Simulation summary

Calculations on the Al-Fe-Co-Ni compound AlFeCoNi (I4/mmm) with PBE (remark: doubtful: it includes the strain energy of another functional's geometry) yield an energy of mixing from Fe2CoNi and Al2CoNi in the P4/mmm structure of -26.89 meV/atom.